Computed values

r2SCAN gives 2H-silver gallium oxide an electronic permittivity of 5.57, an ionic permittivity of 5.07, a refractive index of 2.36, a birefringence of 0.098, a reflectance below the gap of 0.164 and an electronic polarisability of 6.90 Å³ per formula unit.

HSE06 with spin–orbit coupling gives electron transport in CdSeO$_{4}$ (cadmium selenate) (space group Pmn2$_{1}$) a Seebeck coefficient at 600 K (doping 1e+18 per cm³) of -451 μV/K, a Seebeck coefficient at 600 K (doping 1e+19 per cm³) of -258 μV/K and a Seebeck coefficient at 600 K (doping 1e+20 per cm³) of -95 μV/K.

r2SCAN gives pyrochlore-type PbTcO$_{3}$ a rms displacement along one axis at 0 K (Pb) of 0.039 Å, a rms displacement along one axis at 0 K (Tc) of 0.030 Å and a rms displacement along one axis at 0 K (O) of 0.057 Å.

r2SCAN+rVV10 predicts that SrYAgTe3 (space group Cmcm) (remark: has imaginary modes) has a most imaginary phonon frequency of -9 cm-1, a highest phonon frequency of 186 cm-1 and a highest longitudinal phonon frequency at gamma of 186 cm-1.

r2SCAN predicts that Tb$_{2}$CuGe$_{4}$O$_{12}$ (space group P-1) has a highest phonon frequency of 899 cm-1, a highest longitudinal phonon frequency at gamma of 896 cm-1, a mean phonon frequency of 384 cm-1, a Debye temperature of the mean phonon frequency of 737 K, a widest phonon gap of 158 cm-1 and a zero point energy of 71.4 meV/atom.

r2SCAN gives ordered Cd$_{0.2}$Zn$_{0.8}$Se (space group I-4m2) a highest phonon frequency of 241 cm-1, a highest longitudinal phonon frequency at gamma of 241 cm-1, a mean phonon frequency of 146 cm-1, a Debye temperature of the mean phonon frequency of 281 K, a widest phonon gap of 0 cm-1 and a zero point energy of 27.2 meV/atom.

HSE06 gives marcasite-type sodium superoxide an electronic permittivity of 2.08, a refractive index of 1.44, a birefringence of 0.099, a reflectance below the gap of 0.033 and an electronic polarisability of 2.49 Å³ per formula unit.

r2SCAN predicts that MnGa2Se4 (space group I-42m) (at 300 K) has a median free path (heat carriers) of 87 nm, a median speed (heat carriers) of 2.0 km/s and a median lifetime (heat carriers) of 39 ps.

r2SCAN predicts that CdAl4P4Se (space group R3m) (at 600 K) has a median speed (heat carriers along the worst direction) of 2.4 km/s and a median lifetime (heat carriers along the worst direction) of 25 ps.

r2SCAN+rVV10 predicts that CdI2-type rhodium ditelluride has a highest phonon frequency of 198 cm-1, a mean phonon frequency of 128 cm-1, a Debye temperature of the mean phonon frequency of 245 K, a widest phonon gap of 11 cm-1, a zero point energy of 23.8 meV/atom and an isochoric specific heat at 298 K of 0.202 J/(g K).

r2SCAN gives MgBe$_{2}$P$_{2}$ (space group P-3m1) (at 300 K) a lattice thermal conductivity within one 100 nm grain (a) of 11 W/(m K), a lattice thermal conductivity within one 100 nm grain (b) of 11 W/(m K) and a lattice thermal conductivity within one 100 nm grain (c) of 7.8 W/(m K).

r2SCAN predicts that the Ge 3d level in SrRhGe$_{3}$ (space group I4mm) (reference: germanium, in space group 227) has a binding energy from the Fermi level of 28.72 eV, a binding energy shift of -0.64 eV, an initial state part of the shift of -0.27 eV and a screening part of the shift of -0.37 eV.